First-principles data

r2SCAN+rVV10 run on Ni₂Si(101)/GeS(100) interface finished: shortest distance across = 2.25 Å, interface dipole = 0.74 eV
r²SCAN run on interface between PtSi and ZnTe(001) finished: interface energy = 0.95 J/m²
dielectric-dependent PBE0 run on a-P₀.₉Ga₀.₁O₂.₄/Ge insulator-semiconductor interface (remark: a learned potential made the glass; this method failed its lab check) finished: calculated insulator gap = 8.883 eV
r²SCAN run on crystalline MoTa/a-HfSiO₄ stack, interfacial oxygen 7 nm⁻² (remark: a learned potential made the glass; this method failed its lab check) finished: effective work function = 4.522 eV
r2SCAN+rVV10 run on CaMg₂N₂(0001)/SrTa₄O₁₁(112̄0) interface finished: work of separation = 1.99 J/m², shortest distance across = 1.88 Å, interface dipole = -1.74 eV
r2SCAN with HSE06 band edges run on TiGe2 on CdZnTe2(001) (remark: this method failed a lab check: a barrier's change between two contacts on one III–V crystal; this method failed a lab check: a barrier's change between two nitrides or other such compounds on Si or Ge) finished: electron barrier = 0.52 eV, hole barrier = 0.95 eV
r2SCAN+rVV10 run on 2D heterostructure Mo₀.₅W₀.₅Te₂/InSe finished: binding energy = 14.20 meV/Å², spacing = 3.661 Å, interface dipole = -0.072 eV
r²SCAN run on AlRu/a-ZrO₂ stack (remark: a learned potential made the glass) finished: work function of the parted electrode = 4.162 eV, unrelaxed work of separation = 2.613 J/m²
r2SCAN with HSE06 band edges run on interface between TiS and diamond(111) (remark: this method failed its lab check) finished: electron barrier = 3.92 eV, hole barrier = 1.38 eV
r2SCAN+rVV10 run on Pd₅B₂(201)/Ta₂Si(112) interface finished: work of separation = 4.55 J/m², shortest distance across = 1.98 Å, contact potential = 1.03 eV
r2SCAN+rVV10 with HSE06 band edges run on film of body-centered cubic W(100) on CaPtO₃(011) (remark: this method failed a lab check: a barrier's change between two metals on one substrate) finished: electron barrier = 1.40 eV, hole barrier = 1.71 eV
r2SCAN with hybrid band edges run on a-Sc₀.₉Ga₀.₁O₁.₅/4H-SiC insulator-semiconductor interface (remark: a learned potential made the glass) finished: hole barrier = 2.091 eV
r2SCAN+rVV10 run on t-ZrO₂(100) (distorted by relaxation)/Ag(110) interface (remark: it rests on a soft mode; an idealized interface; this method failed its lab check) finished: inverse interface capacitance with relaxed ions = 3.9 m²/F, added equivalent oxide thickness with relaxed ions = 1.4 Å
r2SCAN+rVV10 run on R-3c MgCO3(10-14) on R-3c FeBO3(10-14) finished: work of separation = 1.69 J/m², shortest distance across = 2.05 Å, interface dipole = -0.49 eV
r2SCAN+rVV10 run on Au(111)/AlN(101̄0) interface (remark: this method failed a lab check: work of separation) finished: work of separation = 1.86 J/m²
r2SCAN+rVV10 with HSE06 band edges run on Sb₂S₃(100) on an IrP₃(110) substrate finished: valence offset (film less substrate) = -1.45 eV, conduction offset (film less substrate) = -0.36 eV
HSE06 + SOC run on AlAs0.625Sb0.375/GaAs on AlP0.5625Sb0.4375(001) finished: electron barrier from the first layer into the second = -0.353 eV, hole barrier from the first layer into the second = -0.109 eV, calculated first layer's gap = 1.462 eV, calculated second layer's gap = 1.000 eV
r2SCAN+rVV10 with HSE06 band edges run on TlSe(110) on a MgAl₂Se₄(0001) substrate finished: valence offset (film less substrate) = 0.97 eV, conduction offset (film less substrate) = -0.46 eV
r2SCAN+rVV10 run on V₃Sn(111)/CaF₂(111) interface finished: shortest distance across = 2.04 Å, interface dipole = 1.39 eV
r2SCAN+rVV10 run on CoSi(100)/AgTaF₆(001) interface (remark: this method failed a lab check: work of separation) finished: work of separation = 0.87 J/m²
r2SCAN+rVV10 with HSE06 band edges run on ZrGeO₄(001) on a La₂O₂S(0001) substrate finished: valence offset (film less substrate) = -2.18 eV, conduction offset (film less substrate) = -0.44 eV
r2SCAN+rVV10 run on NiS(022̄1)/KO(010) interface finished: shortest distance across = 3.10 Å, interface dipole = 2.78 eV
r2SCAN+rVV10 run on Ti₂AlC(0001)/Cu₂WS₄(001) interface finished: shortest distance across = 2.35 Å, interface dipole = 0.13 eV
r2SCAN+rVV10 with HSE06 band edges run on I4/mcm CoSn2(100) on R-3 SbI3(0001) (remark: this method failed a lab check: a barrier's change between two metals on one substrate) finished: electron barrier = 0.29 eV, hole barrier = 1.90 eV
r2SCAN+rVV10 run on Ni(111) on Ta3N5(011) (pseudobrookite structure) (remark: this method failed its lab check) finished: work of separation = 1.99 J/m², work of adhesion (at most twice the metal's surface energy) = 1.99 J/m², contact angle = 101 degrees
r2SCAN+rVV10 run on Ho(101̄0)/CaGeN₂(100) interface (remark: this method failed a lab check: work of separation) finished: work of separation = 3.86 J/m²
HSE06 run on I-42d ZnSnAs2(110) on F-43m InP(110) (remark: not checked against measurements) finished: valence offset (film less substrate) = 0.50 eV, conduction offset (film less substrate) = -0.22 eV
r2SCAN+rVV10 run on rhombohedral MoS₂(0001)/LaFeO₃(110) interface finished: work of separation = 0.39 J/m², shortest distance across = 3.05 Å, interface dipole = 0.17 eV
r²SCAN run on Pt₃Ca/a-ZrO₂ stack (remark: a learned potential made the glass; this method failed a lab check: effective work function on HfO₂) finished: effective work function = 4.131 eV
a dielectric-dependent hybrid + SOC run on PbSnO₃/KTaO₃ grown on PrScO₃(001) finished: hole barrier from the first layer into the second = 0.531 eV, calculated first layer's gap = 3.028 eV, calculated second layer's gap = 3.677 eV
r2SCAN+rVV10 with HSE06 band edges run on film of cubic TaN(100) on t-ZrO₂(001) (remark: this method failed a lab check: a barrier's change between two metals on one substrate) finished: electron barrier = 0.80 eV, hole barrier = 4.89 eV
r2SCAN+rVV10 run on Ir₂Si(010)/TaON(100) interface finished: shortest distance across = 1.75 Å, interface dipole = 0.12 eV